Computed values

We ran DFT-r2SCAN on a Zn atom (bonded to 4 O at 1.94 to 2.01 Å) in amorphous In-Zn oxide (In:Zn = 2:1) (defect-free, quenched sample 6) (remark: such values missed their lab check; a learned potential made the glass) and found that its quadrupole coupling C_Q of ⁶⁷Zn is -8.3 MHz and its field-gradient asymmetry η is 0.74. When the first saddle point along the reaction coordinate for Ge–Si cleavage by OH⁻ in water (SiGe modeled as a Ge(SiH<sub>3</sub>)(OH)F-SiH<sub>3</sub> cluster) (3 further explicit waters, etchant at 1 mol/L, associative path; at this point: Ge-O forms and H transfer) is calculated with B3LYP-D4/C-PCM, the Ge-Si distance (bond to the leaving group) is 2.397 Å, the magnitude of the imaginary frequency is 636 cm-1, the Ge-O distance (forming bond) is 2.314 Å and the angle between the forming bond and the bond to the leaving group is 86 degrees. We ran HISS + one-dimensional multiphonon theory with HSE06 coupling on Li on Ga's site next to interstitial F in wurtzite GaN (P63mc) (net spin 1 μB at charge 0 and 0 μB at charge -1) (remark: the same atoms are lower as another defect; from an extrapolated curve; near or past the s-wave limit, so it only shows fast capture; such values missed their lab check badly, and real capture can be far faster) and found that its direct multiphonon capture cross-section at 300 K (hole capture at charge -1) is 2e-14 cm². We ran r2SCAN+rVV10 on a bilayer of PtSSe (S-Pt-Se from the bottom) with its upper layer shifted 7/12 of the cell's long diagonal from AbC CaB stacking (AbC AbC at 1/3, with sites lettered bottom first and anions capitalized) (remark: not checked against measurements) and found that its energy relative to AbC AbC stacking is 28.16 meV per unit cell, its interlayer spacing between the facing atomic planes is 3.133 Å and its electrostatic potential step (vacuum above minus below) is 1288.0 mV.